Compound; Space group; Case; Functional; Remark; Result
rhombohedral Hg4SeTe4Zn; R3m; (11-20)-oriented surface, 6.7 Å film; DFT (LDA); -; calculated Eg 0.94 eV
trigonal ordered In0.5Ga0.5Se; P-3m1; -; MACE-MPA-0+D3(BJ) (machine-learned potential); -; elastic constant C44 11.38 GPa
tetragonal Ga3LaPd; I-4m2; neutral point defect V_Ga (5-fold site), 25-atom cell, from the pure elements; DFT-PBE; doubtful: it includes the strain energy of another functional's geometry; energy of formation 0.76 eV
Ni (nickel); -; (110)-oriented film, about 9 Å thick; DFT-PBE; -; net spin moment 0.67 Bohr magnetons per atom